First-principles data

[DFT-PBEsol] C1 Nb2 Zn1 (P6_3/mmc), +1% biaxial strain parallel to (10-10): atomic volume = 14.4 A^3/atom
[hybrid DFT (HSE06)] AlIn3S2Se4 (Cm): atomic volume = 32.5 A^3/atom
[DFT-PBEsol] GaB3As3Sb (P3m1): atomic volume = 16.7 A^3/atom
[DFT-PBEsol] Hg2 Mo1 N4 W1 (P-6m2): atomic volume = 12.6 A^3/atom
[DFT (r2SCAN)] SrCuO6I (P312), -0.75% uniaxial strain along [1-100]: atomic volume = 13.6 A^3/atom
[DFT-PBEsol] Fe1 Mn4 (I4/m), 12 GPa: atomic volume = 10.0 A^3/atom
[DFT-PBEsol] Cd1 In2 O6 Si1 (R3), +0.75% biaxial strain parallel to (0001): atomic volume = 11.5 A^3/atom
[DFT (LDA)] Si5C (P3m1), at 2 GPa: atomic volume = 16.1 A^3/atom
[PBEsol+U+D3(BJ)-ATM] LuScCu2O2S2 (P4mm): atomic volume = 13.4 A^3/atom
[vdW-DF] Mg1 N1 Zr3 (Pm-3m): atomic volume = 19.1 A^3/atom
[DFT (LDA)] Ba2 Co1 Ga1 (R3m): atomic volume = 31.3 A^3/atom
[PET-MAD-S 1.6 (machine-learned potential)] Mg5 O6 Zn1 (P4/mmm), +3% biaxial strain parallel to (001): atomic volume = 9.7 A^3/atom